Simulation summary

Crystal; Symmetry; Case; Theory; Remark; Shear sound speed (polycrystalline) [km/s]; Debye characteristic temperature from elastic data [K]
Cu2Mo2O7; P-1, #2; -; DFT (r2SCAN); -; 2.031; 295.9
Ti2Fe2Rh2ZnAl; P-4m2, #115; -; DFT (PBEsol); -; 3.419; 485.9
W2CoPtNi2; P4mm, #99; -; DFT (r2SCAN); -; 2.587; 365.4
In4BiAs2Sb; C2; -; MACE-MPA-0 (machine-learned potential); -; 1.625; 167.9
Cs4Cu2PSb; Amm2, #38; -; DFT (PBEsol); -; 1.179; 120.6
Zr6O3N; R-3; -; SevenNet-l3i5 (machine-learned potential); -; 3.024; 415.9
Nb4W2CoCu; R-3m, #166; -; DFT (PBEsol); -; 2.478; 332.3
SnHg3S4; Pmm2, #25; -; SevenNet-0 (machine-learned potential); -; 0.676; 75.13
Ag2CdSnSSe3; Aem2, #39; -; PET-OMAD-S (machine-learned potential); -; 1.482; 167.5
BeAg2SiTe3S; P1, #1; -; DFT (PBEsol); -; 1.918; 219.9
Zr2MnIn; P4/mmm; -; DFT (PBEsol); -; 2.182; 275.9
SrFe2O4; Imma, #74; -; DFT (r2SCAN); -; 3.415; 488.3
TiTa2Mo; P42/mmc; -; PET-MAD-S 1.6 (machine-learned potential); -; 2.011; 260.5
SrO6Br2; C2/c; on the lattice of BaO6Br2; DFT (r2SCAN); -; 1.827; 228.6
ScSeTe; P-1; -; DFT (r2SCAN); -; 2.165; 240.0
Mn2Ru3Pt2Ni3; P4/mmm, #123; -; DFT (r2SCAN); doubtful; 2.926; 411.2
Sr4SSe3; Cmmm, #65; -; DFT (PBEsol); -; 2.622; 281.3
Cr3NiP4; P-1; -; PET-OMat-S (machine-learned potential); not the ground state; 4.199; 598.5
LaRuIrAsP; C222, #21; -; PET-MAD-S 1.6 (machine-learned potential); -; 2.030; 255.4
Ta3WAs4; P-1, #2; -; MACE-MPA-0 (machine-learned potential); -; 2.503; 323.2
Zr2WTi2C5; R3m, #160; R3m ordered phase, 12% dissimilar pairs; PET-MAD-S 1.6 (machine-learned potential); -; 4.657; 682.9
V2NbCo3; P4/mmm, #123; -; hybrid DFT (HSE06); doubtful: it relaxed to a cell whose proportions differ from the given one's by over 8%; 3.594; 503.6
Sc2InGaO6; R3; R3 order with 67% unlike pairs; MACE-MPA-0 (machine-learned potential); -; 3.585; 511.7
La2TaN3O; Immm, #71; -; hybrid DFT (HSE06); -; 3.541; 478.8
BeCd2Te2Se; Cm, #8; -; DFT (PBEsol); -; 1.714; 188.8
CaCrCoC2; I-4m2; -; DFT (PBEsol); -; 3.628; 525.3
MgGa2Se3Te; P1; P1 order with 42% unlike pairs; PET-OMat-S (machine-learned potential); -; 1.956; 212.7
CaLaAlSn; Amm2, #38; -; DFT (PBEsol); -; 2.466; 265.3
CdHg2ZnS4; Ama2, #40; -; Stillinger-Weber (force field); -; 2.106; 244.5
Li3UO4; P2/c, #13; -; SevenNet-l3i5 (machine-learned potential); -; 2.175; 324.4
Hf2MnPt9; P4/mmm, #123; -; DFT (r2SCAN); -; 2.291; 304.8
MgCd2Hg2Se5; C222_1, #20; -; PET-MAD-S 1.6 (machine-learned potential); -; 1.557; 170.5